With r2SCAN meta-GGA, we obtain for Ca24Mg7PtO32(010) (Fmmm) a surface energy σ of 0.7 J/m^2. Calculations on MgSnSe3 (Fddd) with r²SCAN+rVV10 yield an E_form of -0.7 eV/atom. With r2SCAN meta-GGA, we obtain for BaSi4O9 (Ama2) a bulk elastic modulus of 48 GPa. With r2SCAN meta-GGA, we obtain for KCa2Ni2Os4P6 (I4/mmm) a bulk elastic modulus of 89 GPa. Calculations on TlCdB5O10(100) (P21/c) with r2SCAN meta-GGA yield a surface energy σ of 0.9 J/m^2. With r²SCAN+rVV10, we obtain for Mg10(CN2)9BrCl (P2/m) a density of 2.61 g cm⁻³, an E_compound − E_competing phases of 21 meV/atom and a cohesive energy of 5.39 eV/atom. With r²SCAN0, we obtain for MnAl7F24 (P-1) (remark: the magnetic order is undecided) a magnetization M of 0.1 Bohr magnetons per atom. With r²SCAN+rVV10, we obtain for Cs2NaAsO3 (P213) a magnetization M of 0.0 Bohr magnetons per atom. Calculations on Na2LiNbO4(10-1) (P2/c) with r2SCAN meta-GGA yield a surface energy σ of 0.7 J/m^2. With r²SCAN, against HSE06's band edges, we obtain for an interstitial hydrogen atom in B3As2P (Cmc21) a defect donor level below the conduction band edge of 1.23 eV, a defect acceptor level above the valence band edge of 0.57 eV, a distance of the deepest charge transition level from the closer band edge of 0.57 eV and a ΔE_form(H_i, q = +1) at the VBM of 2.63 eV. With r²SCAN+rVV10, we obtain for Mg4PoSe3 (P-6m2) a shear modulus μ of 31 GPa and a Young's modulus of 80 GPa. Calculations on TiV2MoO10 (P21) with r²SCAN+U yield a computed energy gap of 2.1 eV. With r2SCAN meta-GGA, we obtain for CaLuCuS3 (Pnma) a bulk elastic modulus of 66 GPa. With r2SCAN meta-GGA, we obtain for the (001) surface of CaSc2S4 (Pnma) a surface energy σ of 0.7 J/m^2. With r2SCAN meta-GGA, we obtain for Zn2Sn3Ta2O13 (P-1) a bulk elastic modulus of 184 GPa. With r²SCAN+rVV10, we obtain for Mn4Cr6Si2Te15(0001) (P31m) a surface energy σ of 0.1 J/m^2.